DFT results

| compound | space group | system | functional | E_g of the adopted band structure in HSE06 with spin-orbit interaction [eV] |
|---|---|---|---|---|
| Na2MgSi | No. 194 | temperature: 600, bands: hse06, carriers: holes, doping: 19 | r2SCAN's bands fitted to HSE06's (with spin-orbit coupling) | 0.32 |